DFT results

PtLi7 [Fm-3m], +3% biaxial strain in the (001) plane
functional: r²SCAN
strain energy: 1.504 meV/atom
mean in-plane stress σ_∥ (positive = tensile): 0.393 GPa

Ba2HfOS3 [Immm], -1% biaxial strain in the (001) plane
functional: GGA-PBEsol
strain energy: 3.260 meV/atom
mean in-plane stress σ_∥ (positive = tensile): -2.181 GPa

MgMnCoPt [P-42m], +2% biaxial strain in the (100) plane, other dimensions held
functional: MACE-MPA-0 (machine-learned potential)
strain energy: 9.620 meV/atom
mean in-plane stress σ_∥ (positive = tensile): 5.176 GPa

ordered Ta0.5Nb0.5Sn2 [I422], +1.5% biaxial strain in the (110) plane
functional: SevenNet-l3i5 (machine-learned potential)
strain energy: 4.980 meV/atom
mean in-plane stress σ_∥ (positive = tensile): 2.284 GPa